Calculated properties

Task: estimate the DFT-r2SCAN result for P substituting for C (site 2 of 4) in 8H-SiC [P63mc] (3.12% P).
Answer: length of lattice vector a 3.097 angstrom, unit cell dimension c 20.27 angstrom, mean distance between the dopant and its 4 nearest neighbours 2.147 angstrom and relative change in volume per atom 1.867 %

Task: estimate the DFT-HSE06 result for zinc-blende indium monophosphide.
Answer: computed largest energy gap near the Fermi level 1.360 eV and computed E_gap (HOMO-LUMO) 1.360 eV
In experiments on it, the band gap is 1.42 eV.

Q: What does DFT-PBEsol give for the gallium aluminum indium oxide Ga2AlInO6 [#146]?
A: The volume is 10.0 Å³ per atom.

Task: estimate the DFT-PBE result for a substitutional P dopant (P(C)) in a sheet of carbon (1 in 32).
Answer: computed largest energy gap near the Fermi level 0.387 eV and computed E_gap (HOMO-LUMO) 0.196 eV